Calculated properties

crystal  case  method  Cl–Si bond distance in the adsorbate [Å]
SiCl4 on Ru/Si-terminated RuSi(110) (CsCl type) with 14.4 Si/nm² precoverage  0.97 nm² cell  rev-vdW-DF2  2.04